formula & symmetry & case & functional & remark & result \\
\hline
amorphous Al$_{2}$O$_{3}$ surface with an OH density of 7.2 nm⁻² & - & reaction O-H* + Mo(NtBu)2(NMe2)2 → O-Mo(NtBu)2(NMe2)* + HNMe2 (Mo(NtBu)2(NMe2)2 = bis(tert-butylimido)bis(dimethylamido)molybdenum) at a full inhibitor layer of butylphosphonic acid (bound by BuPO3H2 + OH* → PC4H10O3* + H2O; 5.4 per nm²), 1.11 nm² supercell & r²SCAN+rVV10 & not checked against measurements; crowded by its periodic images; from a constrained structure, not a true saddle; one patch of a glass that a learned potential made; the reference layer relaxed to a lower form; the slab has a lower form & surface reaction barrier starting from the adsorbed state 17.90 eV \\
aqueous cleavage of the Si-C bond of Si(OH)3-CH2Cl (a cluster model of a low-k film, as made or after a plasma) by acid hydrolysis with H3O⁺ & - & associative alternative to the lowest reaction path identified, at 1 M etchant with 3 more explicit waters & r²SCAN-D4/SMD//B3LYP-D4 & this method missed its lab check; probably too high, as the hydronium must stay beside the bond & activation free energy at 25 °C (largest rise from the reactants or any earlier minimum) 184.5 kJ/mol \\
TaP & I4$_{1}$md, no. 109 & free-standing 1.09 nm thick (112) film, thickness: 10 atomic layers, surfaces: nonequivalent, top termination: Ta, temperature: 300 K, current direction: [11$\bar{1}$] & RPBE on rescaled r²SCAN geometries & not checked against measurements; functionals differ widely on its moments & width-normalised Sharvin conductance G$_{Sh}$/W 2.39 G₀/nm; Sharvin conductance per unit cross section G$_{Sh}$/A 0.169 ×10¹⁵ S/m²; (G$_{bal}$/A)/(G$_{bal}$/A)_bulk 5.47; relative conductivity σ/σ$_{bulk}$ (constant-τ approximation, same τ for both) 2.54; ratio of majority-spin to total ballistic conductance 48 % \\
gaseous TaCl3(OiPr)⁺ & - & singlet, cation of: trichloro(isopropoxo)tantalum & ωB97X-D3(BJ) & - & ZPE 2.807 eV \\
atomic Br adsorbed on N/Ti-terminated TiN(100) & - & - & rev-vdW-DF2 & this method missed its lab check on binding energies & free energy of adsorption with harmonic vibrational contributions at 200 °C and 10 Pa -2.52 eV; free energy of adsorption with harmonic vibrational contributions at 300 °C and 10 Pa -2.32 eV; free energy of adsorption with harmonic vibrational contributions at 400 °C and 10 Pa -2.12 eV \\
beta-Si$_{3}$N$_{4}$ & - & Ir$_\text{Si}$, M$_{tot}$ = 1 μ_B at q = -4, M$_{tot}$ = 0 μ_B at q = -5 & DD-r²SCAN & an unsure charge correction & configuration coordinate displacement ΔQ for the -4/-5 transition 2.01 amu^½ Å; largest atomic displacement between the -4 and -5 charge states 0.13 Å \\
hydrogenated amorphous silicon carbide (SiC:H) with 42% H (modelled as Si40C44H60) & - & one Cl2 molecule, at one cell's lowest site, centred 2.67 Å from the nearest atom of the undisturbed glass, closest contact Cl to H 2.07 Å, at rest & r²SCAN+rVV10 & the glass is a bond-switching model; for the intact gas, which may also react with the glass & highest harmonic frequency of the guest (host atoms fixed) 400 1/cm; 2nd highest harmonic vibrational wavenumber of the guest in the rigid glass 140 1/cm; harmonic vibrational frequency of the guest's 3rd highest mode with the glass atoms frozen 130 1/cm; rigid-host harmonic frequency ω of guest mode 4 (in descending order of frequency) 90 1/cm; rigid-host harmonic frequency ω of guest mode 5 (in descending order of frequency) 80 1/cm; rigid-host harmonic frequency ω of guest mode 6 (in descending order of frequency) 80 1/cm \\
Li$_{2}$PdSb & F$\bar{4}$3m, no. 216 & r2SCAN-optimized geometry & GGA-PBEsol & - & ballistic conductance per unit area across the (001) plane 0.631 ×10¹⁵ S/m²; ballistic conductance per unit area across the (110) plane 0.635 ×10¹⁵ S/m²; ballistic conductance per unit area across the (111) plane 0.660 ×10¹⁵ S/m² \\
the reaction CH2CHCHO* + O* → CHCHCHO* + OH* on Cu(111) & - & - & rev-vdW-DF2 & not checked against measurements & surface reaction energy ΔE, each adsorbate in its own cell -0.01 eV \\
interstitial Ni inside the layer in free-standing monolayer 2H-MoS2 & - & - & HSE & a further charge may be stable & most positive stable charge state 1 e; lower limit of the stable charge-state range 0.00 e \\
a-In–Ga–Zn–O with cation ratio In:Ga:Zn = 5:1:6 & - & O atom (bonded to 2 In and 2 Zn; 3.60 Å from the defect) at an O vacancy (charge 0; the missing O was bonded to 3 In; nearest metals In at 1.3 Å, In at 2.2 Å, In at 3.0 Å, Zn at 3.3 Å and In at 3.3 Å) & r²SCAN & not checked against measurements; a learned potential made the glass; includes a lasting rearrangement of the glass; with the core hole its sign may differ & O 1s BE shift (initial state only) vs. mean O BE of the defect-free film -0.12 eV; initial-state contribution to the O 1s binding energy shift, referenced to the same atom with no defect present 0.10 eV \\
amorphous InGaZnO4 & - & O atom (bonded to 2 Ga and 1 Zn at 1.83 to 1.96 Å), defect-free, quenched sample 8 & r²SCAN with semicore states & such values missed their lab check; a learned potential made the glass & ¹⁷O C_Q 4.55 MHz \\
(101)-oriented α-cristobalite SiO$_{2}$ with 4.9 single surface silanol groups per square nanometer & - & etch step (*CH2)SiF2(CH3) + H2O(g) → *CH3 + SiF2(CH3)(OH)(g) (H2O breaking the last Si-C back bond), 1.63 nm² surface cell & transition-state theory on HSE06-D3(BJ)//r²SCAN+rVV10 with a ωB97M-V cluster correction & r2SCAN+rVV10 missed its lab check on barriers & log10(r/s⁻¹) for barrier crossing per vacant site from the gas at 1 Torr and 25 °C -27.3; log10(r/s⁻¹) for barrier crossing per vacant site from the gas at 1 Torr and 250 °C -15.0; log10(r/s⁻¹) for barrier crossing per vacant site from the gas at 1 Torr and 600 °C -8.3; log10 k (k in s⁻¹, reaction from the adsorbed state, 25 °C) -27.0; log10 k (k in s⁻¹, reaction from the adsorbed state, 250 °C) -10.2; log10 k (k in s⁻¹, reaction from the adsorbed state, 600 °C) -1.3 \\
gaseous Mg(OH)(OMe)⁺ & - & doublet, cation of: hydroxo(methoxo)magnesium & ωB97X-D3(BJ) & - & ZPE 1.359 eV; lowest harmonic vibrational frequency 46 1/cm; highest ν$_{harm}$ 4058 1/cm \\
intact O$_{2}$ molecule in the interstitial space of amorphous In–Ga–Zn oxide (In/Ga/Zn = 3/1/2) & - & void-adjacent site, q = 0 geometry: triplet O$_{2}$, d(O–Zn) = 2.45 Å, no metal bond on the second O, E$_{F}$ = E$_{CBM}$, referenced to gas-phase O$_{2}$ & HSE06 (relaxed in HSE06) & a learned potential made the glass; not checked against measurements, and a related check on crystals missed; without dispersion; one site in one model & defect formation energy E^f[X^q] for q = 0 1.21 eV; defect formation energy E^f[X^q] for q = -2 0.67 eV \\
Nb2InC MAX phase & P63/mmc & r2SCAN structure & r²SCAN + SOC + Boltzmann transport with a constant relaxation time & the same calculation in r2SCAN missed its lab check on Hall coefficients for a constant mean free path & ordinary R$_{H}$ at 295 K (H ∥ a, low-field limit, negative if electron-like) -4.00 ×10⁻¹⁰ m³/C; ordinary weak-field Hall coefficient at 295 K with the field along the c axis (negative for electron-like carriers) 0.182 ×10⁻¹⁰ m³/C; ordinary Hall effect (OHE) coefficient averaged over orientations at 295 K (weak field, negative for electrons) -2.60 ×10⁻¹⁰ m³/C \\
layer of atomic N on the Pt(111) surface & - & nitrogen coverage 4.2 nm⁻² & RPBE on rescaled rev-vdW-DF2 geometries & the same calculation in rev-vdW-DF2 missed its lab check on pure metals; metastable, as a structure with two adatoms bonded lies lower & mean adsorption energy per N atom (N taken from gaseous NH3 minus 3/2 H2, negative if exothermic) 1.54 eV \\
Ca and Zr co-doped wurtzite GaN (16.7% and 16.7% of cation sites, respectively) & - & cell and ions relaxed to zero stress, one Ga$_{32}$Ca$_{8}$Zr$_{8}$N$_{48}$ SQS cell, single ferroelectric domain & r²SCAN+rVV10 & this method missed its lab check & piezoelectric tensor component d$_{33}$ 12.8 pm/V; piezoelectric tensor component d$_{31}$ -5.6 pm/V; piezoelectric tensor component d$_{15}$ -4.9 pm/V; effective thin-film piezoelectric constant d33,f, clamped in plane, along c 6.94 pm/V \\
amorphous In-Ga-Zn oxide (In:Ga:Zn = 1:2:1) & - & H atom (of a hydroxyl; nearest O at 0.966 and 2.55 Å; its O has Zn at 1.99 Å (which has 4 O), Zn at 2.02 Å (4 O), Zn at 2.14 Å (4 O)) at interstitial H (charge -1; as a hydroxyl; nearest metals Zn at 2.5 Å, Zn at 2.5 Å, Zn at 2.5 Å, Ga at 3.2 Å and Ga at 3.2 Å) & HSE06 on r²SCAN geometries & such values missed their lab check, which had only other elements; a learned potential made the glass; metals trap two of the electrons, and in HSE06 such forms are almost never as stable as charge +1; includes a lasting rearrangement of the glass & ²H NMR quadrupolar coupling parameter C_Q 0.303 MHz; EFG tensor asymmetry 0.02 \\
Cu in the Σ = 5 (210) symmetric tilt boundary of fcc Ir, tilt axis [001] & - & dopant on Ir site, 3.03 dopant atoms/nm² & LAK + Landauer transport & the same calculation in r2SCAN missed its lab check on pure metals' clean boundaries; may not be converged & excess specific resistance relative to the clean boundary 0.301 fΩ m²; areal resistance 0.786 fΩ m²; electron reflection coefficient R (mean) 61.3 %; area-normalised Landauer conductance, G/A 0.7804 ×10¹⁵ S/m² \\
gaseous [(InI3)2]⁻ & - & doublet, anion of: indium triiodide dimer & ωB97X-D3(BJ) & - & ZPE 0.106 eV; lowest harmonic vibrational frequency 11 1/cm; highest ν$_{harm}$ 229 1/cm \\
amorphous GaZnO_x (Ga/Zn = 1/1) & - & O atom (neighbours Ga at 1.90 Å (which has 3 O), Zn at 1.96 Å (4 O), Zn at 1.97 Å (4 O), Zn at 2.13 Å (3 O); 2.84 Å from the defect) at an O vacancy holding one H (charge 0; as H on metal; the missing O was bonded to 2 Ga and 2 Zn; nearest metals Ga at 1.6 Å, Ga at 1.7 Å, Zn at 2.1 Å, Zn at 2.4 Å and Zn at 2.9 Å) & r²SCAN & a learned potential made the glass; this form is never the stable one in HSE06 & integrated s spin density within the atom's PAW sphere 0.012 electrons; p-orbital spin population in the atom's PAW sphere 0.070 electrons \\
RuO$_{3}$F⁻ + F dissociation channel of isolated RuO$_{3}$F$_{2}$⁻ & - & - & ωB97M-V//ωB97X-D3(BJ) & not checked against measurements; unsure, as CCSD(T) disagrees; spin-contaminated & fragmentation energy at 0 K 3.04 eV \\
the aqueous equilibrium [PdCl3(H2O)]⁻ ⇌ [PdCl3(OH)]²⁻ + H⁺ & - & - & PBE0-D3(BJ)/SMD//B3LYP-D4 with 12 explicit outer waters & the same calculation in ωB97M-V/SMD missed its lab check; the method's mean absolute error on like measurements is 2.2 log units & −log₁₀ K$_{a}$ (T = 25 °C) 7.4 \\
gaseous SiFClBr & - & name: bromochlorofluorosilyl radical & ωB97X-D3(BJ) & - & ZPE 0.158 eV \\
gas-phase reaction AlCl3 + H2O → AlCl2(OH) + HCl & - & - & ωB97M-V & not checked against measurements; the saddle lies below the separated products; the reactants first form a complex; the barrier from the reactants' complex may be much higher & single-step enthalpy of the transition state relative to separated reactants at 298 K -19.0 kJ/mol; one-step Gibbs free energy barrier at 298 K and 1 bar relative to the separated reactants 21 kJ/mol; one-step Gibbs free energy barrier at 500 K and 1 bar relative to the separated reactants 48 kJ/mol; one-step Gibbs free energy barrier at 700 K and 1 bar relative to the separated reactants 75 kJ/mol; entropic term ΔS‡ of the one-step barrier at 298 K and 1 bar, measured from separated reactants -133 J/(mol K) \\
TiO$_{2}$:Zn (rutile, 1 Zn_Ti + 1 V_O in 8 f.u.) & - & minimum-energy configuration among those examined, no residual stress, sp. gr. Cm, rutile parent-cell axes (a ≤ b) & GGA-PBEsol & not checked against measurements; undoped rutile TiO2 comes out much too soft; includes local shifts around the defects & mean polar displacement Δ_Ti along a 0.001 Å; average polar shift of Ti in the b direction 0.001 Å; mean polar displacement Δ_Ti along c 0.110 Å \\
O-deficient site (V_O) with 2 H added, close to the a-HfO$_{2}$/a-InGaZn$_{4}$O$_{7}$ interface & - & d$_{int}$ = 1.8 Å (in a-HfO$_{2}$, from interface #1) & r²SCAN & one site in one model; the passivant doesn't stay bonded at the defect; this method missed its lab check & O-H bond distance, charge state +4 1.000 Å; harmonic O-H stretch frequency at charge +4 3087 1/cm; harmonic O–²H stretching frequency, charge state +4 2248 1/cm \\
ScAl & Pm$\bar{3}$m, no. 221 & Al$_\text{Sc}$ & LAK + defect scattering theory & not checked against measurements; may not be converged with the cell's size & specific residual resistivity (dilute limit) 9.42 μΩ cm per at.% \\
freestanding (001)-oriented ZrO$_{2}$ thin film 6 cation layers thick, cut from the ferroelectric orthorhombic Pca2_1 phase & - & polar axis c, with 1 × (O added as a peroxide) on each face per 27 Å² cell, faces named by its polarization as cut & r²SCAN on r²SCAN+rVV10 geometries & not checked against measurements & bulk energy of the parent phase with respect to monoclinic P21/c bulk 50.0 meV per cation \\
Kr–W pair (neutral atoms, isolated) & - & lowest state found, E(AB) − E(A) − E(B) & scalar-relativistic Hartree-Fock & not checked against measurements; lacks spin-orbit coupling, which matters here & interaction energy at a separation of 1.1 Å 151.3 eV; interaction energy at a separation of 1.2 Å 101.4 eV; interaction energy at a separation of 1.3 Å 68.91 eV; interaction energy at a separation of 1.4 Å 47.18 eV; interaction energy at a separation of 1.5 Å 32.68 eV; interaction energy at a separation of 1.6 Å 22.85 eV \\
gas-phase dissociative ionization e⁻ + InMe2(O2CH) → InMe(O2CH)⁺ + CH3 + 2 e⁻ & - & - & CCSD(T)//ωB97X-D3(BJ) & not checked against measurements & minimum energy thermochemically required for the reaction at 0 K 9.56 eV \\